At the r2SCAN level, a Zn atom (neighbours O at 1.90, 1.93, 2.02 and 2.09 Å; nearest metal Zn at 2.88 Å; 2.78 Å from the defect) at interstitial H (charge 0; as H on metal; nearest metals Zn at 1.8 Å, Ga at 2.7 Å, Zn at 2.8 Å, Ga at 3.1 Å and Ga at 3.2 Å) in InGaZnO4 (amorphous, quench rate = 3 K/ps) (remark: a learned potential made the glass; the isotropic part lacks core polarization; this form is never the stable one in HSE06) shows an isotropic ⁶⁷Zn hyperfine coupling constant of -5.6 MHz, a principal ⁶⁷Zn HFCC (smallest in magnitude) of -4.8 MHz, an intermediate-magnitude ⁶⁷Zn A-tensor principal component of -5.8 MHz and a largest-magnitude principal value of the ⁶⁷Zn hyperfine tensor of -6.3 MHz.